Calculated properties

Calculations on an unsupported (011) nanosheet comprising 10 cationic layers of m-ZrO2 (P21/c) (bare surfaces) with r2SCAN+rVV10 (remark: not checked against measurements) yield a layer-averaged cation Bader charge (cation layer 1 from the surface, mean of top and bottom) of 2.60 e, a layer-averaged cation Bader charge (cation layer 2 from the surface, mean of top and bottom) of 2.66 e, a layer-averaged cation Bader charge (cation layer 3 from the surface, mean of top and bottom) of 2.67 e, a layer-averaged cation Bader charge (cation layer 4 from the surface, mean of top and bottom) of 2.67 e and a layer-averaged cation Bader charge (cation layer 5 from the surface, mean of top and bottom) of 2.67 e. With r2SCAN+rVV10, we obtain for a free-standing (101) film of 8 cation layers cut from polar orthorhombic (Pca21) HfO2 (polar axis c, with 1 H2O taken up on each face and 1 × (H⁺ taken off on the positive face and H⁺ added on the negative face) per 36 Å² cell) (remark: not checked against measurements) a cation Bader charge averaged over cation layer 1 (layer 1 at the positive polar face) of 2.60 e, a cation Bader charge averaged over cation layer 2 (layer 1 at the positive polar face) of 2.65 e, a cation Bader charge averaged over cation layer 3 (layer 1 at the positive polar face) of 2.67 e, a cation Bader charge averaged over cation layer 4 (layer 1 at the positive polar face) of 2.66 e, a cation Bader charge averaged over cation layer 5 (layer 1 at the positive polar face) of 2.66 e and a cation Bader charge averaged over cation layer 6 (layer 1 at the positive polar face) of 2.66 e. Calculations on an unsupported (111) nanosheet comprising 5 cationic layers of orthorhombic Pbcn-Hf0.5Zr0.5O2 (indices based on a 4.9 × 5.7 × 5.2 Å unit cell, layered Hf/Zr ordering, bare surfaces) with r2SCAN+rVV10 (remark: not checked against measurements; it may have no barrier to the lower form; only metastable) yield a mean Bader charge of the cations in cation layer 1 from the higher-vacuum-level face of 2.62 e, a mean Bader charge of the cations in cation layer 2 from the higher-vacuum-level face of 2.68 e, a mean Bader charge of the cations in cation layer 3 from the higher-vacuum-level face of 2.68 e, a mean Bader charge of the cations in cation layer 4 from the higher-vacuum-level face of 2.68 e and a mean Bader charge of the cations in cation layer 5 from the higher-vacuum-level face of 2.62 e.